Computed values

V3Li5O8 (P2/m, #10) by r2SCAN+U (remark: the magnetic order is undecided) -> largest atom-resolved magnetic moment 1.50 Bohr magnetons, μ_0M_s 0.00 T, magnetic energy difference ΔE = E_other − EFM (lowest-energy other order) -1 meV per magnetic atom